Experimentally, unstrained GeMg2O4 (spinel, Fd-3m) has a refractive index of 1.768 (at 589 nm). Within G0W0+BSE, gamma-GeMg2O4 (-3% uniaxial strain along [001]) is found to have a refractive index at 589 nm with excitons of 1.758.